Calculated properties

| Crystal | Space group | Case | Functional | Result | experiment |
|---|---|---|---|---|---|
| NaLaSi4 | Pmmm | - | PET-OMat-S (machine-learned potential) | lowest zone-center optical phonon frequency (negative if imaginary) -66.52 1/cm | - |
| HfTiO4 | I-4m2 | - | r2SCAN | calculated direct band gap 2.889 eV | - |
| Ba2TiSnO6 | P4/mmm | -1% biaxial strain parallel to (110) | LDA | volume 12.9 Å^3/atom | - |
| HgZnS2 | P63mc | - | r²SCAN+D3(BJ) | shear modulus (VRH average) 22.28 GPa; Hill Young's modulus EH 60.29 GPa; c11 92.33 GPa; c12 51.80 GPa; c13 50.76 GPa | - |
| WMoSe4 | P-6m2 | - | PBE+U+D3(BJ) | volume 19.8 Å^3/atom | - |
| 6H-SiC | - | - | HSE06@PBE | calculated electronic band gap 2.97 eV | band gap 3.02 eV (6H, 298 K) |
| SnZr2S6 | - | 2D sheet | HSE06@PBE | calculated direct band gap 2.104 eV | - |
| CdZnTe2 | R3m | -1% biaxial strain parallel to (0001) | PBE | average electron effective mass 0.06 mₑ | - |
| GeBi2Sb2Te7 | P-3m1 | - | LDA | lowest zone-center optical phonon frequency (negative if imaginary) 18.76 1/cm | - |
| Co2RuPd2Si5 | P4mm | - | LDA | density of states within about 0.2 eV of the Fermi energy 0.524 states/eV per atom | - |
| RuSe2 | Pnnm | - | PBE0@PBE | calculated direct band gap 2.505 eV | - |
| GeSSe | - | 2D sheet, in-plane εxx = εyy = +1% | WC | calculated direct band gap 0.703 eV | - |
| HfWMo2N4 | P2/m | at p = 2 GPa | PBE | density of states within about 0.2 eV of the Fermi energy 0.449 states/eV per atom | - |
| Ge5Si3 | P3m1 | +1% biaxial strain parallel to (0001) | PBE | energy difference ΔE with respect to the unstrained lattice 2.331 meV atom⁻¹; mean in-plane stress (negative in compression) 1.675 GPa | - |
| Pb4SiC3 | P3m1 | at p = 6 GPa | rev-vdW-DF2 | volumetric strain -9.485 % | - |
| cubic BaZrO3 | Pm-3m | at 3 GPa | PBE | cell length a 4.201 Å; ρ 6.193 g/cm³; mean NN distance 2.275 Å; min. Ba–1NN distance 2.971 Å; maximum first-shell Ba–neighbour separation r_max 2.971 Å; volumetric strain -1.901 % | BaZrO3 (Pm-3m) at ambient pressure: a = 4.19 Å; BaZrO3 (cubic, Pm-3m) at ambient pressure: density 6.26 g/cm³ (theoretical density) |